DFT results

According to r2SCAN meta-GGA, B1 Co5 Si2 (I4/mcm, no. 140) has a logarithmic volume derivative of the magnetic moment of 1.15 and an inverse volume compressibility of 235 GPa.
According to r2SCAN shifted to the HSE06 gap, Gd2 H4 S1 (R3̄m, no. 166) has a n(0) of 2.62, a high-frequency dielectric constant ε_∞ of 6.85, a refractive index at a wavelength of 589 nm of 2.99, a long-wavelength birefringence of 0.163, a birefringence Δn at 589 nm of 0.434 and a lowest photon energy with direct absorption coefficient α_dir ≥ 1 μm⁻¹ of 2.22 eV.
According to r2SCAN meta-GGA, Al1 Ca1 Zn2 (Cmcm, no. 63) has an avg. Bader charge (Ca) of 1.34 e, an avg. Bader charge (Zn) of -0.72 e and an avg. Bader charge (Al) of 0.10 e.
At the HSE06 hybrid DFT level, Dy1 K2 Se4 Tm1 (P2/m, no. 10) (remark: 4f levels left out) shows a computed direct gap E_g^dir of 2.72 eV.
At the r2SCAN meta-GGA level, Ga6 Pb5 S15 Zn1 (Ama2, no. 40) shows an avg. Bader charge (Pb) of 1.13 e, an avg. Bader charge (Zn) of 0.97 e, an avg. Bader charge (Ga) of 1.30 e and an avg. Bader charge (S) of -0.96 e.
According to r2SCAN meta-GGA, Sc6GaAs2S3 (C2/m) has an interband ε_2 at 0.5 eV of 27, an interband ε_2 at 0.75 eV of 17, an interband ε_2 at 1 eV of 16, an interband ε_2 at 1.25 eV of 14, an interband ε_2 at 1.5 eV of 12 and an interband ε_2 at 2 eV of 11.
According to r2SCAN meta-GGA, Au3 Ca4 Pd1 (Pmm2, no. 25) has a real part of the relative permittivity at 633 nm of -4.4 and an ε_2 at 633 nm of 12.
At the r2SCAN+rVV10 level, Ca1 Pa1 Rb2 Te4 (P2/m, no. 10) shows an avg. Bader charge (Rb) of 0.78 e, an avg. Bader charge (Ca) of 1.48 e, an avg. Bader charge (Pa) of 1.95 e and an avg. Bader charge (Te) of -1.25 e.
At the r2SCAN meta-GGA level, B2 C1 Pt2 Th1 (I4/mmm, no. 139) shows a number of electrons in occupied 6d states per Th atom of 2.4, a centre of gravity of the occupied Th 6d states with respect to the Fermi energy of -3.76 eV, a number of electrons in occupied 5f states per Th atom of 0.6, a centre of gravity of the occupied Th 5f states with respect to the Fermi energy of -2.36 eV, a number of electrons in occupied 5d states per Pt atom of 8.7 and a centre of gravity of the occupied Pt 5d states with respect to the Fermi energy of -4.61 eV.
At the r2SCAN+U level, Cu2 O9 Ra4 Sc2 (Fmmm, no. 69) shows a volume of 17 Å³ per atom.
According to HSE06 hybrid DFT, Nb1 S2 (P6₃mc, no. 186) has a computed E_g of 0.0 eV. Experiment gives Nb1 S2 (phase not stated) a band gap of 0 eV (a metal, no gap).
According to HSE06 hybrid DFT, CuZnW2O8 (P1) has a computed E_g of 3.6 eV.